First-principles data

A surface Mo atom (bonded to 10 Mo, and to O of the adsorbate; 0.1 Å above the adsorbate-free surface's top heavy atom) beside intact adsorbed SiMe3(OH) on pristine molybdenum (110) substrate (surface concentration Γ = 0.89 nm⁻²) was studied in r²SCAN ΔSCF on r²SCAN+rVV10 geometries (remark: its lab check passed, but had no case like this), where its Mo 3d5/2 core-level binding energy relative to E_F (calibrated against one experimental peak) equals 227.93 eV, its Mo 3d5/2 binding energy shift relative to the substrate peak equals 0.03 eV, its initial-state contribution to the Mo 3d5/2 core-level shift relative to the substrate peak equals 0.18 eV and its final-state contribution to the Mo 3d5/2 core-level shift relative to the substrate peak equals -0.15 eV.